First-principles data

Formula; Space group; Functional; Smallest vertical gap relative to the band gap Eg, both from DD-r2SCANH [eV]
MgCdGe2P4; I-4; DD-r2SCANH with spin-orbit coupling; 0.01
K4Li3Tl2Ga3F18; P-3m1; DD-r2SCANH with spin-orbit coupling; 0.04
ZnBe4Se5; I-4; DD-r2SCANH with spin-orbit coupling; 0.63
GeBr2; Pnma; DD-r2SCANH with spin-orbit coupling; 0.03
TlNbO3; P21/c; DD-r2SCANH with spin-orbit coupling; 0.08
Tl2TiO5; Pnma; DD-r2SCANH with spin-orbit coupling; 0.00
Ta2WMo2O14; R-3m; DD-r2SCANH with spin-orbit coupling; 0.00
CuIn3P2S2; P-4m2; DD-r2SCANH with spin-orbit coupling; 0.00
Al5Si4C4N5; P3m1; DD-r2SCANH; 1.28
YGaF6; R-3; DD-r2SCANH with spin-orbit coupling; 0.05
ZnReSiO2N2; P-4m2; DD-r2SCANH with spin-orbit coupling; 0.04
KCuHfS3; Cmcm; DD-r2SCANH with spin-orbit coupling; 0.03
CuBe2P2N5; Cmc21; DD-r2SCANH with spin-orbit coupling; 0.26
C2SF6; P21/m; DD-r2SCANH; 0.09
AlBr; F-43m; DD-r2SCANH with spin-orbit coupling; 0.34
LiTaWO6; R3; DD-r2SCANH with spin-orbit coupling; 0.02
Cd2AlTaO6; P21/c; DD-r2SCANH with spin-orbit coupling; 0.00
K2MgZnAs2; Ibam; DD-r2SCANH with spin-orbit coupling; 0.04
Cd2Zn2PSeSBr; P2221; DD-r2SCANH with spin-orbit coupling; 0.00
cotunnite-type SnCl2; -; DD-r2SCANH with spin-orbit coupling; 0.25
Lu2Hf2O7; C2/m; DD-r2SCANH with spin-orbit coupling; 0.20
BaAg2SiSe2S2; C2; DD-r2SCANH with spin-orbit coupling; 0.22
normal spinel Mg2TiO4; Fd-3m; DD-r2SCANH; 0.00
orthorhombic Ba2SiO4; Pnma; DD-r2SCANH with spin-orbit coupling; 0.00